Ti2SSeTe2 [Pm], on the lattice of Hf2SSeTe2 by PBEsol+DMFT => maximum dynamically screened moment of a d shell in the paramagnetic state 0.093 μ_B, largest equal-time local magnetic moment of any d shell 1.477 μ_B, quasiparticle mass enhancement 1.163
Zr₃Nb₃N₄ [R32] by PBEsol+DMFT => maximum dynamically screened moment of a d shell in the paramagnetic state 0.074 μ_B, largest equal-time local magnetic moment of any d shell 1.647 μ_B, quasiparticle mass enhancement 1.033
TiRuAl₄ [Amm2] by PBEsol+DMFT => maximum dynamically screened moment of a d shell in the paramagnetic state 0.167 μ_B, largest equal-time local magnetic moment of any d shell 1.650 μ_B, quasiparticle mass enhancement 1.155
Ni₂C [I4/mcm] by PBEsol+DMFT => maximum dynamically screened moment of a d shell in the paramagnetic state 0.047 μ_B, largest equal-time local magnetic moment of any d shell 1.054 μ_B, quasiparticle mass enhancement 1.275